When Sr2Hf3S8 (space group No. 12) is calculated with HSE06, the calculated least direct gap is 2.72 eV and the calculated band gap with spin-orbit coupling is 2.61 eV.

When Rb2Hg3Te4 (space group No. 60) is calculated with HSE06, the calculated least direct gap is 1.87 eV and the calculated band gap with spin-orbit coupling is 1.67 eV.

We ran HSE06 on orthorhombic scandium(III) molybdate and found that its calculated least direct gap is 5.30 eV, its density is 3.03 g/cm³ and its energy above competing phases is -120 meV/atom.

We ran HSE06 on ScIn(AsO4)2 (space group No. 12) and found that its calculated least direct gap is 4.69 eV, its calculated band gap with spin-orbit coupling is 4.65 eV, its density is 4.62 g/cm³ and its energy above competing phases is 10 meV/atom.

We ran HSE06 on KMgAs (space group No. 129) and found that its calculated least direct gap is 2.06 eV.

When Ge5Te4Se (space group No. 44) is calculated with HSE06, the calculated least direct gap is 0.84 eV and the calculated band gap with spin-orbit coupling is 0.59 eV.

When SrAg6O4 (space group No. 52) is calculated with HSE06, the calculated least direct gap is 2.00 eV and the calculated band gap with spin-orbit coupling is 1.96 eV.

When cubic antiperovskite Ca3BiN is calculated with HSE06, the calculated least direct gap is 1.03 eV and the calculated band gap with spin-orbit coupling is 0.61 eV.